First-principles data

r2SCAN gives a bismuth substitutional on yttrium in cubic Y2O3 (on the Y site with 6 O neighbours at a mean 2.28 Å, net spin 1 μB at charge -1 and 0 μB at charge -2, in a metastable form at charge -1) (remark: one charge is never the lowest (negative U); this method missed its lab check) a (-/2-) thermodynamic transition level above the valence band edge of 3.73 eV and a (-/2-) thermodynamic transition level below the conduction band edge of 0.95 eV.

DD-PBE0 on HSE06 geometries gives La on Zr's site next to interstitial H in HfZrO4 (space group Pc) (polar orthorhombic phase, Hf and Zr in alternate (001) planes, charge -1, spin 1/2, about C1 symmetry, nucleus: Zr with 7 O at 2.08 to 2.21 Å, 3.29 Å from the atom with the most spin) (remark: not checked against measurements; this charge is never the stable one; the sign means little, as η is near 1) a ⁹¹Zr nuclear quadrupole coupling constant (NQCC) of -11.4 MHz.

r2SCAN+rVV10 gives an isolated slab with 6 metal-atom layers built from bulk P21/c ZrO2 in the (001) orientation (2×1 cell, bare, doped with 2 Dy for Zr and 1 O vacancy per 54 Å² cell, dopants in the middle layers) (remark: not checked against measurements; includes the doped film's leaving its phase) a mean Δ bond vector, doped vs undoped, cation layer 1 from the surface, symmetrized over both faces of 0.21 Å, a mean Δ bond vector, doped vs undoped, cation layer 2 from the surface, symmetrized over both faces of 0.38 Å and a mean Δ bond vector, doped vs undoped, cation layer 3 from the surface, symmetrized over both faces of 0.66 Å.

HSE06-D3(BJ)//r2SCAN+rVV10 with a CCSD(T) cluster correction gives the etch step (*N)2(*NH)SiH + HF(g) + NH3(g) → (*N)2SiHF···*NH2 + NH3(g) (HF adding across the Si-N back bond (to *NH), with NH3 as the proton's relay) on β-Si3N4(0001) with 6.0 Si-H and 6.0 NH per nm² (1.50 nm² cell) (remark: r2SCAN+rVV10 missed its lab check on barriers) an Ea (from the adsorbed state) of 1.21 eV, an E(TS) − E(separated reactants) of 0.22 eV, a reverse barrier height measured from the adsorbed product state of 0.28 eV and an overall activation energy (maximum energy rise from any state to any later state, desorption included) of 1.21 eV.

PBEsol on r2SCAN geometries gives a gold substitutional on zirconium in ZrC (space group Fm-3m, #225) (remark: not checked against measurements) a solution energy of Au relative to bulk Au and bulk Zr of 6.88 eV.

optB88-vdW//rev-vdW-DF2 predicts that NO(ads) on Ru(0001) precovered with cyclopentadienyl (Cp) groups at 1.9 per nm² (1.59 nm² cell) (remark: the same calculation in rev-vdW-DF2 missed its lab check on clean surfaces; the clean surface's cell may differ in width) has a shift in adsorption energy vs. the clean surface (positive if weaker) of -0.16 eV.

r2SCAN gives an O atom (neighbours Zn at 1.93 Å (which has 3 O), Zn at 1.94 Å (4 O), Zn at 2.01 Å (4 O), Zn at 2.13 Å (4 O); 1.95 Å from the defect) at an O vacancy (charge +2; the missing O was bonded to 4 Zn; nearest metals Zn at 2.1 Å, Zn at 2.4 Å, Zn at 2.5 Å, Zn at 3.1 Å and Zn at 3.2 Å) in amorphous oxide of In and Zn in the atomic ratio 1:5 (remark: such values missed their lab check; a learned potential made the glass; includes a lasting rearrangement of the glass; the sign means little, as η is near 1) a ¹⁷O quadrupole coupling constant (C_Q) of 1.69 MHz and a quadrupolar asymmetry of 0.95.

PBEsol ΔSCF on r2SCAN+rVV10 geometries gives an N atom (bonded to 2 C and Ta, and to Si of the surface; one of 2 alike) of intact adsorbed Ta(NtBu)(NEt2)3 on clean Si(100)-p(2×2) with buckled dimers (coverage 0.42 per nm²) (remark: not checked against measurements; at best metastable, as a reacted form is lower) a core-level N 1s binding-energy shift relative to N bonded to 2 C and Ta in gaseous Ta(NtBu)(NEt2)3 of 1.19 eV.

RPBE//rev-vdW-DF2 predicts that CH2CH2I(ads) on Ir(111) precovered with cyclopentadienyl (Cp) groups at 1.9 per nm² (1.61 nm² cell) (remark: the same calculation in rev-vdW-DF2 missed its lab check on clean surfaces; the layer has a lower arrangement that the search missed) has an E_form (ref. CH4(g), HI(g), H2(g)) of 2.29 eV.

r2SCAN gives Zn on Si's site in ZrSiO4 (space group I41/amd) a QTAIM charge of the Zn atom with the defect in the -2 charge state of 1.34 e.

TASK predicts that the Cl-decorated V_N near the interface between Al2O3 and Al0.25Ga0.75N(0001) (1.5 Å into the Al0.25Ga0.75N from interface 1, the Ga face, (0001), of Al0.25Ga0.75N against Al2O3) (remark: one site in one model; a metastable level in HSE06; the same calculation in HSE06 missed its lab check) has a +2/+1 CTL relative to the Al0.25Ga0.75N VBM of 3.16 eV and a +1/0 CTL relative to the Al0.25Ga0.75N VBM of 3.01 eV.

HISS gives a carbon substitutional on boron in h-BN (net spin 0 μB at charge +1 and 1 μB at charge 0) (remark: such values missed their lab check) a Franck–Condon shift dFC in charge state +1, from the geometry of charge state 0 of 0.75 eV, a Huang-Rhys parameter for charge state +1, from the relaxed geometry of charge state 0 of 6.7, a ħΩ (charge +1, +1/0 configuration coordinate) of 103 meV, a Franck–Condon shift dFC in charge state 0, from the geometry of charge state +1 of 0.51 eV, a Huang-Rhys parameter for charge state 0, from the relaxed geometry of charge state +1 of 5.2 and a ħΩ (charge 0, +1/0 configuration coordinate) of 86 meV.